DFT results

| crystal | system | method | remark | segregation energy relative to the most stable bulk Ru site (negative = bound) [eV] |
|---|---|---|---|---|
| interstitially dissolved oxygen at the asymmetric 77° boundary between (9 -5 -4 -3) and (-3 8 -5 -7) facing planes in hcp ruthenium | site ranked 22 of 116 by stability with a machine-learned interatomic potential (1 = most stable), 1.09 solute atoms/nm² | RPBE | not checked against measurements | -1.54 |